Calculations on a dilute P solute in orthorhombic CoB [Pnma] with r2SCAN yield an E_sol(P_Co) of 3.85 eV, an enthalpy of solution of P substituting for Co at the solubility limit of 4.84 eV and a ΔV per P-for-Co substitution of 4.1 Å³.